DFT results

Compound & Symmetry & System & Method & Remark & εs & experiment \\
\hline
trigonal Cu2InAlO4 & No. 164 & - & GGA-PBE & doubtful & 9.9 & - \\
La2YScO6 & P3m1 & - & GGA-PBE & - & 28.2 & - \\
cubic perovskite CsCdF3 & Pm-3m & - & GGA-PBEsol & - & 9.5 & - \\
WMoSe2Te2 & P-6m2 & -0.75% biaxial strain in the (0001) plane & PBE+D3(BJ) & doubtful & 17.5 & - \\
ferroelectric CsH2PO4 & - & -0.8% (001) biaxial strain & GGA-PBEsol & - & 7.1 & unstrained CsH2PO4 (P21/m): static permittivity 6.15 (285 K, at 9.5 GHz) \\
2H-SiC & No. 186 & +0.75% (10-10) biaxial strain & GGA-PBEsol & - & 10.7 & unstrained SiC (6H, P63mc): static permittivity 9.7 (298 K) \\
orthorhombic HfSiO4 & No. 65 & -2.4% (100) biaxial strain & GGA-PBE & - & 20.0 & unstrained HfSiO4 (amorphous): static permittivity 15 \\
delta-HAlO2 & No. 31 & - & GGA-PBEsol & doubtful & 12.2 & - \\
B2 RbBr & - & fixed CsBr cell & GGA-PBEsol & - & 14.3 & unstrained RbBr (rock salt, Fm-3m): static permittivity 5 \\
tetragonal ZrO2 & No. 137 & - & GGA-PBE & - & 92.1 & static permittivity 26 (tetragonal, ceramic, 298 K, at 100 kHz) \\
cubic TlNaTiF6 & No. 216 & fixed KNaTiF6 cell & GGA-PBE & - & 8.7 & - \\
tetragonal GaAlAs2 & No. 115 & -1.5% (001) biaxial strain & GGA-PBEsol & doubtful & 13.5 & - \\
wurtzite AlN & - & biaxially strained by +3.6% in the (0001) plane, cell otherwise fixed & r²SCAN & - & 9.0 & unstrained AlN (wurtzite, P63mc): static permittivity 8.5 (300 K) \\
trigonal LaLuO3 & No. 156 & +1.5% (0001) biaxial strain & GGA-PBEsol & - & 22.5 & unstrained LaLuO3 (perovskite, Pnma): static permittivity 22 (single crystal) \\
tetragonal HfZrO4 & No. 115 & +3% [110] uniaxial strain & GGA-PBEsol & doubtful & 131.0 & Hf0.5Zr0.5O2 (alloy, mixed orthorhombic/tetragonal): static permittivity 36 (298 K, 10 nm ALD film, oxygen-rich (10 s ozone dose), 1 kHz, zero bias, small-signal capacitance) \\
SrSi6N8 & Imm2 & - & GGA-PBEsol & - & 14.4 & - \\
trigonal ScAl3O6 & No. 164 & - & GGA-PBE & - & 15.3 & - \\
orthorhombic Be2Cd2Se3Te & No. 25 & - & GGA-PBE & doubtful & 11.0 & - \\
tetragonal CaPbTi2O6 & No. 99 & pressurized to 2.5 GPa & GGA-PBE & - & 78.4 & Ca0.50Pb0.50TiO3 (alloy): static permittivity 525 (298 K, approximate, ~80 nm thick polycrystalline film) \\
rhombohedral ZrSi2N4 & No. 160 & +2.4% (0001) biaxial strain & GGA-PBEsol & - & 26.6 & - \\
trigonal ScLuO3 & No. 156 & +1.6% (0001) biaxial strain & GGA-PBEsol & - & 22.8 & - \\
trigonal Mg3PSb & No. 156 & pressurized to 6 GPa & GGA-PBEsol & doubtful & 20.0 & - \\
GaP & R-3m & - & r²SCAN+D4 & - & 12.0 & GaP (zincblende, F-43m): static permittivity 11 (300 K) \\
wurtzite MgTe & No. 186 & - & GGA-PBEsol & - & 7.9 & static permittivity 6.1 (β, wurtzite) \\